## *SiH(CH3)3 → *Si(CH3)3 + *H on Ru(0001) predosed with fluorine to 11.8 atoms nm⁻², 1.02 nm² cell
harmonic transition-state theory on r2SCAN+rVV10//rev-vdW-DF2 results
remark: the same calculation in rev-vdW-DF2 missed its lab check on clean surfaces' barriers; the barrier may be too high, as the path starts above the reactants' lowest state; any barrier to entering the layer is left out; may be too fast, as any rise to the separated fragments isn't counted
log10 of the probability of reaction per impinging gas molecule at 300 °C, provided the layer does not block it: -3.7

## reaction MoH2(EtCp)2* → MoH2(cyclo[C(CHCH3)CHCHCHCH])(EtCp)* + H* on Mo(110) precovered with 9.1 O per nm², 1.75 nm² cell
harmonic transition-state theory on r2SCAN+rVV10//rev-vdW-DF2 results
remark: the same calculation in rev-vdW-DF2 missed its lab check on clean surfaces' barriers; may be too fast, as any rise to the separated fragments isn't counted
log10 of the probability of reaction per impinging gas molecule at 300 °C, provided the layer does not block it: 0.0